DFT results

## Zr impurity at the (10-11) symmetric tilt boundary with [1-210] tilt axis in hexagonal close-packed Ru, solute concentration at the boundary of 1 atom/0.66 nm²
PBEsol results
remark: the same calculation in r2SCAN missed its lab check
impurity segregation energy from substitutional solution in bulk ruthenium, energetically most favourable site (negative if bound): -0.61 eV